Simulation summary

Calculations on the aqueous reaction of H$_3$PO$_4$ with Si(NH$_2$)$_2$F–NHSiH$_3$ (a molecular model of silicon nitride) to cleave the Si–N linkage (6 further explicit waters, etchant at 1 mol/L, associative path) with ωB97M-V/SMD//B3LYP-D4 (remark: this method missed its lab check; in ωB97M-V/SMD it lies below a neighboring minimum, so is no barrier from that side) yield a Gibbs free energy of TS5 (H transfer) relative to the separated reactants at 25 °C of -75.6 kJ mol⁻¹.

With optB88-vdW//rev-vdW-DF2, we obtain for SiI$_3$ on the mixed nickel/silicon-terminated NiSi (111) surface (remark: the same calculation in rev-vdW-DF2 missed its lab check) a formation energy relative to HI(g), SiH$_4$(g) and H$_2$(g) of -3.80 eV.

Calculations on fcc Ir Σ5 (210)[001] symmetric tilt grain boundary with Si segregant (substituting for Ir, 1.21 solute atoms per nm²) with PBEsol + Landauer transport (remark: the same calculation in r2SCAN missed its lab check on pure metals' clean boundaries; may not be converged) yield a RA_doped − RA_clean of 0.107 fΩ m², a resistance-area product of 0.555 fΩ m², a mean electron reflectance of 53.4 % and an areal Landauer conductance of 0.9622 ×10¹⁵ S/m².

Calculations on a rocksalt MgO/BeO (110) superlattice (7 and 1 cation planes in turn, stress-free, space group Pm) with PBEsol (remark: not checked against measurements) yield a wavenumber of the lowest-lying optic mode at the Brillouin-zone centre (32-atom cell, no LO–TO splitting) of 130 cm⁻¹ and a highest optic-mode wavenumber at the Brillouin-zone centre (cell of 32 atoms, LO–TO splitting omitted) of 967 cm⁻¹.